formula & symmetry & case & method & remark & result & experiment \\
\hline
defect chalcopyrite zinc gallium selenide & I$\bar{4}$ & +2% (001) biaxial strain & GGA-PBE & - & unit cell dimension a 5.742 Å; c 10.86 Å; mass density 4.829 g cm⁻³; avg. NN distance r$_{NN}$ 2.466 Å; shortest Zn nearest-neighbour distance 2.515 Å; longest Zn bond length in the first coordination shell 2.515 Å & unstrained ZnGa2Se4 (defect chalcopyrite, I-4): a = 5.496, c = 10.99 Å (298 K, structure uncertain), density 5.21 g/cm³ (structure assignment uncertain) \\
NbW$_{3}$S$_{8}$ & P$\bar{6}$m2 & (0001) biaxial strain, ε$_{∥}$ = -3%, ε$_{⊥}$ = 0 & LDA & - & calculated band gap 0.0 eV & - \\
ordered Ge$_{0.5}$Si$_{0.5}$O$_{2}$ & Ima2 & - & LDA & - & formation energy -2.3 eV per atom & - \\
In$_{2}$GaAs$_{3}$ & I$\bar{4}$m2 & -1.6% (001) biaxial strain & HSE & - & calculated direct band gap 0.392 eV & - \\
L12 LaPd$_{3}$ & - & (001) biaxial strain, ε$_{∥}$ = -3%, ε$_{⊥}$ = 0 & LDA (VWN) & - & average electron speed at the Fermi level 7.665 10⁵ m/s & - \\
ordered K$_{0.5}$Li$_{0.5}$TaO$_{3}$ & R32 & P = 2 GPa & GGA-PBEsol & - & V/N 12 Å3/atom & - \\
CdSn2ZnO4 & P4mm & - & LDA & doubtful: it includes the strain energy of another functional's geometry & formation energy -1.1 eV per atom & - \\
ordered CdS$_{0.5}$Se$_{0.5}$ & P3m1 & P = 0.5 GPa & r²SCAN & - & V/N 27 Å3/atom & - \\